| Crystal | Space group | Case | Functional | Remark | Result |
|---|---|---|---|---|---|
| gas-phase EI fragmentation Cu(NH3) + e⁻ → [NH3]⁺ + Cu + 2e⁻ | - | - | ωB97M-V//ωB97X-D3(BJ) | not checked against measurements | thermochemical threshold energy at 0 K 10.64 eV |
| O interstitial near the amorphous HfO2/amorphous SiO2 interface | - | 1.8 Å into the amorphous HfO2 from interface 2, bonded to 4 Hf at charge +2, bonded to 2 Hf + 1 Si at charge -2 | HSE06 | one site in one model; a metastable level; includes a wider rearrangement of the stack; the defect moves or rebonds away from this site; not converged with the cell's size; its depth differs with its charge; this method missed its lab check; includes rebonding | vertical level above valence band of amorphous HfO2 (charge -1 to -2) 3.50 eV; relaxation energy after the vertical transition (charge -1 to -2) 2.42 eV; mass-weighted displacement ΔQ between the charge states (-1/-2) 29.6 amu^½ Å |
| TaSi2 | P6222 | Ag_i migration | optB86b-vdW on r2SCAN geometries | not checked against measurements | migration barrier (in all three dimensions) 0.79 eV; solution energy at the highest saddle (against bulk Ag) 6.09 eV |
| bare Ru(0001) as against amorphous SiO2 with 4.1 × 10¹⁴ OH/cm² | - | initial uptake of bis(acetylacetonato)dicarbonylruthenium after the inhibitor aniline (100 Pa; a full layer wherever it stays), precursor at 10 Pa | transition-state theory on optB88-vdW//r2SCAN+rVV10 (no better than guessing on published processes) | r2SCAN+rVV10 missed its lab check on sticking probabilities; first steps on ideal surfaces, not a film's selectivity; one patch of a glass that a learned potential made; the limits are for a further step that takes 1 s or no time; the slab has a lower form; this approach missed its lab check on selectivity; uptake on Ru(0001) may be too high; uptake on SiO2 is rough | lower limit of log10 of the uptake rate on Ru(0001) over that on SiO2 (150 °C) 0.0; lower limit of log10 of the uptake rate on Ru(0001) over that on SiO2 (350 °C) 6.7; upper limit of log10 of the uptake rate on Ru(0001) over that on SiO2 (150 °C) 7.6; upper limit of log10 of the uptake rate on Ru(0001) over that on SiO2 (350 °C) 8.8 |
| the aqueous cleavage of the Ge-H bond of Ge(SiH3)2(OH)-H (a cluster model of SiGe) by OH⁻ | - | 3 further explicit waters, etchant at 1 mol/L, associative path | B3LYP-D4/C-PCM | this method missed its lab check; rough, as its top isn't a saddle; ωB97M-V's barriers for Ge and SiGe are far above those from measured etch rates | Gibbs energy rise at 25 °C (between the two points that set ωB97M-V's barrier) 114.4 kJ/mol |
| a shorted capacitor of polar (Pca21) ZrO2 (111) between Ir(111) electrodes | - | 6 cation planes thick, fcc Ir strained to fit the film, abrupt single-domain model, polarization counted from cubic fluorite | RPBE on r2SCAN+rVV10 geometries | not checked against measurements | out-of-plane electric field in the film (negative if it opposes the polarization) 1.2 MV/cm |
| Al2Sc | Fd-3m | N_i | r2SCAN | - | relaxation volume (192-site supercell) 8.1 Å³; distance from the defect atom to the nearest Al atom 1.88 Å |
| MoH5 + H⁺ + 2e⁻ channel in the electron ionization of gas-phase MoH6 | - | - | ωB97M-V//ωB97X-D3(BJ) | not checked against measurements | thermochemical threshold energy at 0 K 15.99 eV |
| cubic Sc2O3 | - | V_O–V_O center, in its lowest form at each charge | r2SCAN | the supercell may bias an open shell's anisotropy; not checked against measurements | slope of the formation energy with tensile biaxial strain in the (001) plane (charge +1, Fermi level at the valence band top, minimum over orientations) -16 meV/%; slope of the formation energy with tensile biaxial strain in the (001) plane (charge +1, Fermi level at the valence band top, maximum over orientations) -5 meV/%; slope of the formation energy with tensile strain under uniaxial stress along [110] (charge +1, Fermi level at the valence band top, minimum over orientations) -34 meV/%; slope of the formation energy with tensile strain under uniaxial stress along [110] (charge +1, Fermi level at the valence band top, maximum over orientations) 30 meV/% |
| gaseous FeCpMe(CO) | - | name: carbonyl(cyclopentadienyl)(methyl)iron | ωB97M-V//ωB97X-D3(BJ) | - | Fe 3d share of the orbital emptied by vertical ionization 85 %; C 2p share of the orbital emptied by vertical ionization 6 %; O 2p share of the orbital emptied by vertical ionization 4 %; root-mean-square radius of the orbital emptied by vertical ionization 1.2 Å |
| a-InGaZnO (In:Ga:Zn = 5:1:6) | - | Zn atom (neighbours O at 1.90, 1.97, 2.00 and 2.17 Å; nearest metal Zn at 2.95 Å; 4.84 Å from the defect) at an O vacancy (charge +1; the missing O was bonded to 1 In, 1 Ga and 1 Zn; nearest metals Ga at 1.8 Å, Zn at 2.1 Å, In at 2.4 Å, Zn at 3.3 Å and Zn at 3.8 Å) | HSE06 on r2SCAN geometries | a learned potential made the glass; it may ionize in a larger cell; this form is never the stable one in HSE06 | net s spin on the atom (in its PAW sphere) 0.004 electrons; net p spin on the atom (in its PAW sphere) 0.004 electrons; net d spin on the atom (in its PAW sphere) 0.001 electrons |
| Y-substituted Al0.83Sc0.17N in the layered hexagonal phase, kept flat, with Y at 12.5% cation-site occupancy | - | stress-free, one quasi-random Al34Sc8Y6N48 cell | HSE06 on r2SCAN+rVV10 geometries | not checked against measurements | energy relative to the wurtzite phase 138.2 meV per formula unit |
| gas-phase dissociation MoO2Cl(OtBu) → MoOCl(OtBu) + O | - | - | PBE0-D3(BJ)//ωB97X-D3(BJ) | not checked against measurements | bond dissociation energy at 0 K 6.15 eV |
| tetragonal PbTiO3 with a lead vacancy at a 180° domain wall on the (100) plane | - | with a and b clamped to SrTiO3, charge -2, defect at (0, 0, 0) of the non-polar parent's cell, one defect per 65 Å² of wall, wall moving held flat | r2SCAN+rVV10 | not checked against measurements | barrier for the same area of wall without the defect 0.317 eV |
| aqueous cleavage of the Si-N bond of Si(OPO(OH)2)(OH)2-NHSiH3 (a cluster model of nitride in phosphoric acid) by F⁻ | - | 3 further explicit waters, etchant at 1 mol/L, associative path | LC-ωPBE-D3(BJ)/SMD//B3LYP-D4 | this method missed its lab check; the change with temperature is unreliable; ωB97M-V's Si-N barriers are far below those from measured etch rates | log10 of the Eyring rate per bond in s⁻¹ (80 °C, 1 mol/L of etchant) 7.8 |
| single Co adatom on the Cu(100) surface whose outermost layer is one-quarter Ni | - | - | r2SCAN+rVV10 | this method missed its lab check on metal adatoms; the added element's arrangement is assumed | adsorption energy from the free atom (negative if bound) -3.648 eV |
| P42/nmc-phase HfO2 whose cation sites are 6.25% Mn and whose O sites are 3.12% vacant, the vacancies compensating the dopant | - | stress-free, one quasi-random Hf30Mn2O62 cell | r2SCAN+rVV10 | the tetragonal cell is distorted, and is tetragonal only on average | volume per cation site 32.98 Å³; net spin moment of the cell (from a start with parallel spins) 10 μB |
| O-doped Σ7 (0001) twist grain boundary of hcp Ru | - | interstitial, 0.75 solute atoms per nm² | r2SCAN + Landauer transport | this method missed its lab check on pure metals' clean boundaries; the solute changed the boundary's structure; may not be converged | specific resistance added to the clean boundary's -0.024 fΩ m²; specific resistance 0.603 fΩ m²; mean electron reflection probability 50.4 %; Landauer conductance per area 0.8359 ×10¹⁵ S/m² |
| SiCl2CH3_ad → CH3_ad + SiCl2_ad on ZrSi2(021) (Si-term., c < a < b) | - | - | RPBE//rev-vdW-DF2 | - | activation barrier from the adsorbed reactant 1.82 eV |
| hydrolysis of the Si–N bond in the silicon nitride cluster model Si(NH2)2F-NHSiH3 by water in aqueous solution | - | 3 further explicit waters, in pure water, associative path | ωB97M-V/SMD//B3LYP-D4 | this method missed its lab check | Gibbs energy of the third intermediate relative to the separated reactants (adduct, 25 °C) 27.3 kJ/mol; Gibbs energy of the fourth intermediate relative to the separated reactants (adduct, 25 °C) 6.0 kJ/mol; Gibbs energy of the product complex relative to the separated reactants (25 °C) -58.1 kJ/mol |
| amorphous form of InGaZnO4 | - | In atom (with a share of the trapped electrons; neighbours O at 2.15, 2.16, 2.27 and 2.43 Å; nearest metal Zn at 2.94 Å; 1.88 Å from the defect) at an O vacancy (charge 0; the missing O was bonded to 1 In and 2 Zn; nearest metals Zn at 1.9 Å, In at 1.9 Å, Zn at 2.3 Å, Ga at 2.8 Å and Ga at 3.0 Å) | r2SCAN | not checked against measurements; a learned potential made the glass; with the core hole its sign may differ | initial-state In 1s binding-energy shift (relative to its element's mean in the defect-free film) 0.29 eV; initial-state In 1s binding-energy shift (relative to the same atom without the defect) 0.18 eV |
| EtI adsorbed on bare α-MoO3(010) | - | coverage 0.77 per nm², intact | HSE06-D3//r2SCAN+rVV10 | not checked against measurements | adsorption energy (negative if bound) -0.41 eV |
| atomic S on OH-terminated amorphous SiO2 (4.1 OH nm⁻²) | - | coverage 0.69 per nm² | r2SCAN+rVV10 | one small patch, and a learned potential made the glass; the surface is metastable, as it has a lower form; a bond of the surface opens | shortest bond from adsorbate S to surface Si 2.15 Å; shortest bond from adsorbate S to surface O 1.69 Å |
| trifluoroacetylacetone (enol) adsorbed on β-Si3N4(0001) with 6.0 NH2 and 6.0 NH per nm² | - | coverage 0.67 per nm², reacted: split into C5H4O2F3 (unbound) and H (on N), 1 O-H bond opened | r2SCAN+rVV10 | not checked against measurements; other products may be lower | reactive adsorption energy from the gas (negative if exothermic) -0.98 eV |
| Ti in place of one Si atom in the top plane of the Si-terminated IrSi(011) surface | - | axes b < a < c | RPBE on rescaled rev-vdW-DF2 geometries | the same calculation in rev-vdW-DF2 missed its lab check on pure metals; reference state: a whole plane shifted sideways, so it may depend on the slab's size | segregation energy (from the like site 4.5 Å deep, negative if this site is favored) 0.01 eV |
| gas-phase reaction GeCl2(NCMe) → GeCl2 + MeCN | - | NCMe: acetonitrile | CCSD(T)//PBE0-D3(BJ) | not checked against measurements | bond dissociation enthalpy at 298 K 39.1 kJ/mol |
| TS for O penetration into the Al/Rh-terminated RhAl(110) surface | - | the most weakly bound atom of an adsorbed layer of 5.3 O atoms/nm² (4 per cell), with the others left on the surface, between its most stable site on the surface and that up to 2.15 Å deep | rev-vdW-DF2 | - | height of O above the clean surface's top atoms -0.42 Å; distance from O to the nearest Al 1.76 Å; distance from O to the nearest Rh 2.15 Å; distance from O to the nearest other O of the layer 2.76 Å; Bader charge of O -1.32 e |
| a-In-Zn-O (In:Zn = 1:3) containing an O_i defect | - | at a site where it rests at charge 0 as a peroxide ion, with O bonded to Zn at 2.00 Å, Zn at 2.08 Å, Zn at 2.22 Å, and O bonded to Zn at 2.04 Å, In at 2.13 Å, Zn at 2.13 Å | DD-PBE0 | a learned potential made the glass; not checked against measurements, and a related check on crystals missed; a single hole may be bound too weakly; one site in one model; a lower form of another sort isn't counted | transition level below conduction band (0/-1) 0.64 eV; transition level below conduction band (-1/-2) 1.12 eV; transition level above valence band (0/-1) 2.00 eV; transition level above valence band (-1/-2) 1.52 eV |
| clean Si0.75Ge0.25(001)-2×1 | - | gain peak (mostly the antisymmetric stretch of H bonded to two Si) in the infrared difference spectrum (after less before, reacting groups only, field normal to the surface, 20 cm-1 line width) of the step Si2H6(g) → Si2H5* + H* (at the two atoms of one dimer (bare Si and bare Si)), 2.4 nm² cell | r2SCAN+rVV10 | not checked against measurements; this method's intensities are noisy on Si and Ge, and weak ones by twofold or more; the product may have lower forms | infrared intensity gained (per cell, as that of one line of the same height) 95 km/mol |
| amorphous Al2O3 surface with an OH density of 7.2 nm⁻² | - | MoCl5 adsorbed on a full inhibitor layer of ethanethiol (bound by EtSH + OH* → C2H5S* + H2O; 4.5 per nm²), less one molecule per cell,, 1.11 nm² cell | transition-state theory on HSE06-D3(BJ)//r2SCAN+rVV10 | not checked against measurements; one patch of a glass that a learned potential made; the slab has a lower form; with estimated vibrations | Arrhenius activation energy of molecular desorption (400 °C) 1.56 eV; log10 of the rate constant of molecular desorption in s⁻¹ (250 °C) 3.6; log10 of the rate constant of molecular desorption in s⁻¹ (400 °C) 7.0; log10 of the rate constant of molecular desorption in s⁻¹ (550 °C) 9.1 |
| VAl3 | I4/mmm | (211) surface, outer planes as cut: V/Al/Al/Al at depths of 0.0/0.4/0.8/1.2 Å, axes: 3.8 × 3.8 × 8.3 Å | optB88-vdW//rev-vdW-DF2 | not checked against measurements | work function 4.12 eV |
| bare Co(0001) surface | - | Si atom (in C6H15NSi; bonded to H and N, and to 3 Co of the surface) of reacted SiH3(NiPr2) (split into C6H15NSi (on Co) and 2 × H (on Co)), coverage 1.19 per nm² | r2SCAN+rVV10 | other products may be lower | bond length Si-H 1.68 Å; bond length Si-N 1.69 Å; shortest bond length Si-Co (to the surface) 2.20 Å; longest bond length Si-Co (to the surface) 2.29 Å; height above the adsorbate-free surface's top heavy atom 1.8 Å |